DFT results

crystal & case & functional & remark & A$_{iso}$(¹³C) [MHz] & dipolar ¹³C hyperfine coupling constant T (A∥ = a$_{iso}$ + 2T) [MHz] \\
\hline
diamond (carbon) & Ag$_\text{C}$ defect, charge -1, spin 1, about C3v symmetry, nucleus: C with 4 C at 1.52 to 1.55 Å, 3.93 Å from the atom with the most spin, mean of 6 alike & r2SCAN on HSE06 geometries & in a test radical the isotropic part was over 25% off the all-electron value & 19.2 & 1.97 \\